Calculated properties

formula & space group & system & functional & remark & result \\
\hline
ordered Si$_{1.5}$Ge$_{1.5}$N$_4$ & Pm & +0.5% isotropic strain within the (001) plane & DFT (PBE) & - & hole mass (harmonic mean over directions) 1.276 m_e; energy relative to the unstrained cell 0.645 meV/atom; mean in-plane stress, positive in tension 1.923 GPa \\
chalcopyrite AgGaSe$_2$ & - & - & DFT (PBEsol) & doubtful: the gap is so narrow that the bands may be inverted & hole mass (harmonic mean over directions) 0.084 m_e \\